Q: What does ωB97M-V//ωB97X-D3(BJ) give for the gas-phase dissociation TaF5(NHMe2)⁺ (in loosely held pieces) → TaF4(NHMe2) + F⁺ (remark: not checked against measurements)?
A: The fragmentation energy at 0 K is 14.44 eV.

Task: estimate the ωB97M-V//ωB97X-D3(BJ) result for the SiFClBr + F⁺ dissociation channel of isolated SiF2ClBr⁺ (remark: not checked against measurements).
Answer: fragmentation energy at 0 K 12.87 eV

Q: What does ωB97M-V//ωB97X-D3(BJ) give for the gas-phase dissociation CHFBrI⁺ (rearranged) → CHFBr⁺ + I (remark: not checked against measurements)?
A: The fragmentation energy at 0 K is 0.60 eV.

Q: What does ωB97M-V//ωB97X-D3(BJ) give for the gas-phase dissociation TaCl5(NH3)⁺ → TaCl4(NH3) + Cl⁺ (remark: not checked against measurements)?
A: The fragmentation energy at 0 K is 6.84 eV.

Task: estimate the ωB97M-V//ωB97X-D3(BJ) result for the gas-phase dissociation Ta(O)H2⁻ → Ta(O)H + H⁻ (remark: not checked against measurements; a ground state's spin is unsure; spin-contaminated).
Answer: fragmentation energy at 0 K 3.86 eV

Q: What does ωB97M-V//ωB97X-D3(BJ) give for the reaction NH2OH⁺(g) → HONH⁺(g) + H(g) (parent molecule: hydroxylamine) (remark: not checked against measurements)?
A: The fragmentation energy at 0 K is 3.97 eV.

Task: estimate the ωB97M-V//ωB97X-D3(BJ) result for the gas-phase dissociation CrI⁺ → Cr⁺ + I (remark: not checked against measurements; includes a large, rough spin-orbit shift).
Answer: fragmentation energy at 0 K 1.45 eV

Q: What does ωB97M-V//ωB97X-D3(BJ) give for Ni(PF3)3⁻(g) → Ni(PF3)2(g) + PF3⁻(g) (remark: not checked against measurements)?
A: The fragmentation energy at 0 K is 3.44 eV.

Q: What does ωB97M-V//ωB97X-D3(BJ) give for the SnHF + H⁺ dissociation channel of isolated SnH2F⁺ (remark: not checked against measurements)?
A: The fragmentation energy at 0 K is 6.94 eV.

Q: What does ωB97M-V//ωB97X-D3(BJ) give for the gas-phase dissociation Ru(MeCp)(NH2)⁻ → Ru(NH2) + MeCp⁻ (remark: not checked against measurements)?
A: The fragmentation energy at 0 K is 2.97 eV.

Q: What does ωB97M-V//ωB97X-D3(BJ) give for the gas-phase dissociation SnCl2(C2H4)⁻ (in loosely held pieces) → SnCl(C2H4) + Cl⁻ (remark: not checked against measurements)?
A: The fragmentation energy at 0 K is 1.61 eV.

Task: estimate the ωB97M-V//ωB97X-D3(BJ) result for the gas-phase dissociation ZrCpBr3⁻ → ZrBr3 + Cp⁻ (remark: not checked against measurements).
Answer: fragmentation energy at 0 K 3.91 eV

Task: estimate the ωB97M-V//ωB97X-D3(BJ) result for the gas-phase dissociation SeMeCl⁻ → SeMe + Cl⁻ (remark: not checked against measurements).
Answer: fragmentation energy at 0 K 0.46 eV

Task: estimate the ωB97M-V//ωB97X-D3(BJ) result for the gas-phase dissociation MoMeCl4⁺ (rearranged) → MoMeCl3⁺ + Cl (remark: not checked against measurements).
Answer: fragmentation energy at 0 K 2.57 eV

Task: estimate the ωB97M-V//ωB97X-D3(BJ) result for the gas-phase reaction MnCl(CO)5⁻ → Mn(CO)5 + Cl⁻ (remark: not checked against measurements).
Answer: fragmentation energy at 0 K 1.00 eV

Q: What does ωB97M-V//ωB97X-D3(BJ) give for the gas-phase dissociation GaMe2F⁻ → GaMeF + CH3⁻ (remark: not checked against measurements)?
A: The fragmentation energy at 0 K is 3.31 eV.

Task: estimate the ωB97M-V//ωB97X-D3(BJ) result for the gas-phase dissociation ZnCl2(NCMe)⁻ (in loosely held pieces) → ZnCl(NCMe)⁻ (as loosely held pieces) + Cl (NCMe: acetonitrile) (remark: not checked against measurements).
Answer: fragmentation energy at 0 K 3.37 eV

Q: What does ωB97M-V//ωB97X-D3(BJ) give for the reaction TaCl2I⁺(g) → TaCl2⁺(g) + I(g) (remark: not checked against measurements; includes a large, rough spin-orbit shift)?
A: The fragmentation energy at 0 K is 3.57 eV.

Q: What does ωB97M-V//ωB97X-D3(BJ) give for the gas-phase dissociation ZnClI⁻ → ZnI⁻ + Cl (remark: not checked against measurements)?
A: The fragmentation energy at 0 K is 3.23 eV.

Q: What does ωB97M-V//ωB97X-D3(BJ) give for the gas-phase dissociation Pd(allyl)2⁻ → Pd(allyl) + allyl⁻ (remark: not checked against measurements; the ion is at best metastable)?
A: The fragmentation energy at 0 K is 2.32 eV.

Q: What does ωB97M-V//ωB97X-D3(BJ) give for the gas-phase dissociation HfF(NMe2)2⁺ → HfF(NMe2)⁺ + NMe2 (remark: not checked against measurements)?
A: The fragmentation energy at 0 K is 4.36 eV.

Q: What does ωB97M-V//ωB97X-D3(BJ) give for the breakup of the free negative ion CoH⁻ into atomic cobalt and H⁻ (remark: not checked against measurements; a ground state's spin is unsure)?
A: The fragmentation energy at 0 K is 2.57 eV.

Q: What does ωB97M-V//ωB97X-D3(BJ) give for the gas-phase dissociation Co(NH2)⁻ → Co⁻ + NH2 (remark: not checked against measurements)?
A: The fragmentation energy at 0 K is 2.84 eV.

Task: estimate the ωB97M-V//ωB97X-D3(BJ) result for the gas-phase dissociation SnH(OMe)2⁻ → Sn(OMe)2 + H⁻ (remark: not checked against measurements).
Answer: fragmentation energy at 0 K 2.74 eV

Q: What does ωB97M-V//ωB97X-D3(BJ) give for the gas-phase dissociation TaCl4(acac)⁺ → TaCl4⁺ + acac (acac: acetylacetonato) (remark: not checked against measurements)?
A: The fragmentation energy at 0 K is 2.56 eV.

Q: What does ωB97M-V//ωB97X-D3(BJ) give for the gas-phase dissociation TaF5(OMe2)⁺ (in loosely held pieces) → TaF4(OMe2) + F⁺ (remark: not checked against measurements)?
A: The fragmentation energy at 0 K is 13.16 eV.

Q: What does ωB97M-V//ωB97X-D3(BJ) give for the gas-phase dissociation TiMeCl⁺ → TiCl⁺ + CH3 (remark: not checked against measurements)?
A: The fragmentation energy at 0 K is 2.31 eV.

Task: estimate the ωB97M-V//ωB97X-D3(BJ) result for the gas-phase fragmentation reaction [GaH3(CO)]⁺ → [CO]⁺ + GaH3 (remark: not checked against measurements).
Answer: fragmentation energy at 0 K 4.66 eV

Q: What does ωB97M-V//ωB97X-D3(BJ) give for the dissociation of rearranged NiHI⁺ into NiI and H⁺ in the gas phase (remark: not checked against measurements)?
A: The fragmentation energy at 0 K is 7.61 eV.

Q: What does ωB97M-V//ωB97X-D3(BJ) give for Ru(CO)4(PF3)⁻(g) → Ru(CO)4(g) + PF3⁻(g) (remark: not checked against measurements)?
A: The fragmentation energy at 0 K is 2.55 eV.

Task: estimate the ωB97M-V//ωB97X-D3(BJ) result for the gas-phase dissociation GaMeCl⁻ → GaCl + CH3⁻ (remark: not checked against measurements).
Answer: fragmentation energy at 0 K 2.66 eV

Q: What does ωB97M-V//ωB97X-D3(BJ) give for the CF3CF2C(O)C(CF3)2 + F⁺ dissociation channel of isolated C6F12O⁺ (parent molecule: perfluoro(2-methyl-3-pentanone)) (remark: not checked against measurements)?
A: The fragmentation energy at 0 K is 10.82 eV.